Computed values

| formula | system | functional | remark | result |
|---|---|---|---|---|
| α-cristobalite SiO2(101) with 4.9 single silanols per nm² | reaction Ta-O-H* + SiH3(NiPr2) → Ta-O-SiH3* + HNiPr2 (next cycle's ligand exchange; following O-H* + TaCl5 → O-TaCl4* + HCl and then O-TaCl4* + H2O → O-TaCl3(OH)* + HCl and then O-TaCl3(OH)* + H2O → O-TaCl2(OH)2* + HCl and then O-TaCl2(OH)2* + H2O → O-TaCl(OH)3* + HCl and then O-TaCl(OH)3* + H2O → O-Ta(OH)4* + HCl; the grafted Ta is bonded to one O and one OH of the surface), 1.63 nm² cell | r²SCAN+rVV10 | - | Δμ⊥ per cell after the step vs. the surface before it (positive outward, any gas product removed) -0.08 e Å |
| Ge(110), with one H on each top Ge atom | etch step F2(g) → F (on a further Ge) + F (on a further H), with the surface's Ge-Ge and Ge-H parted, which frees HF, with the surface's Ge-Ge formed (the first reaction of F2 near the Ge-Ge back bond of (*Ge)(*GeH)GeF2; once the site has reacted with 1 HF), 1.36 nm² cell | r²SCAN+rVV10 | - | outward supercell dipole with surface-bound products minus that of the starting surface -0.23 e Å |
| β-Si3N4(0001) with 6.0 NH2 and 6.0 NH per nm² | etch step (*N)2(*NH)SiBr + H2O(g) → (*N)2(*NH)Si(OH) + HBr(g) (H2O replacing Br), 1.50 nm² cell | r²SCAN+rVV10 | - | change in supercell dipole along the outward surface normal, from the pre-reaction surface to the post-reaction surface free of gaseous products 0.27 e Å |
| Cl-terminated Si(100)-(2×1) (one Cl per dimer atom) | etch step ClF(g) → Cl (on the site's neighbour Si and a further Si) + F (on the site's own Si), with the surface's Si-Si parted, and Si-Cl formed (the first reaction of ClF near the Si-Si dimer bond of (*Si)2(*SiCl)SiCl), A_cell = 1.18 nm² | r²SCAN+rVV10 | a state is metallic, and so sensitive to the k-mesh | dipole change Δμ per cell along the outward surface normal (TS minus starting surface) -0.22 e Å; Hirshfeld charge at the saddle point on the Si atom taking part in the reaction 0.11 e; Hirshfeld charge at the saddle point on the F atom taking part in the reaction -0.16 e; Hirshfeld charge at the saddle point on the Cl atom taking part in the reaction -0.05 e |